DFT results

Task: estimate the r2SCAN+D3(BJ) result for a two-dimensional crystal of 1T-VS2 (layer number N = 1).
Answer: calculated band gap 0.00 eV

Task: estimate the rev-vdW-DF2 result for a sheet of Sn2Ge2SSe3 in Pm (2 layers).
Answer: hole mass (harmonic mean over directions) 0.283 m_e